Calculated properties

| Crystal | Symmetry | System | Functional | Remark | Result |
|---|---|---|---|---|---|
| MoS0.733Te1.267 | P6_3/mmc | disordered solid solution | r2SCAN+rVV10 | - | mean atomic volume 23 A^3/atom |
| Heusler Pd2ZrAl | Fm-3m | neutral Vac_Zr, in the zirconium-rich limit | r2SCAN | - | ΔEf 2.0 eV |
| rock-salt HoSe(110) | - | top layer a half-occupied layer of HoSe, then HoSe | r2SCAN | - | vacuum work function 2.5 eV |
| ScAg2Al(110) | Fm-3m | top layer ScAg2Al, then ScAg2Al | r2SCAN | - | specific surface energy 1.3 J/m2 |
| BaInGaF6 | P3m1 | Si_Ga | r2SCAN with HSE06 band edges | - | (1+/0) charge transition level above the VBM 3.89 eV; (1+/0) charge transition level below the CBM 0.92 eV; (0/1-) charge transition level above the VBM 4.00 eV; (0/1-) charge transition level below the CBM 0.81 eV |
| BiScS3(10-2) | P2_1/m | top layer S (out of ScS), then BiS, Sc (out of ScS) and S | r2SCAN+rVV10 | - | outward shift δz of outer S atoms with respect to mid-slab 0.25 angstrom |
| pseudowollastonite (CaSiO3) | C2/c | - | r2SCAN with HSE06 band edges | only lower bounds | p-type pinning level above the valence band edge 1.12 eV |
| TiAl3(101) | I4/mmm | top layer a half-occupied layer of Al, then Al, Al, Al and Ti | r2SCAN | - | vacuum work function 4.4 eV |